Computed values

1. Σ25 (710)[001] symmetric tilt grain boundary in fcc Ir: LAK + Landauer transport (remark: the same calculation in r2SCAN missed its lab check) AR 0.451 fΩ m², mean reflection coefficient for electrons 47.5 %, area-normalized Landauer conductance 1.053 ×10¹⁵ S/m²